Computed values

1. InGaP2(100) [zincblende (110)]/BiOI(001) heterojunction, fit 2: r2SCAN+rVV10 with HSE06 band edges valence-band offset (film minus the substrate) 1.81 eV, conduction-band offset (film minus the substrate) 1.58 eV
2. ZnAl2Te4(100) with a TaMoN(001) overlayer: r2SCAN+rVV10 minimum interfacial distance 2.83 Å, dipole potential step across the interface -2.68 eV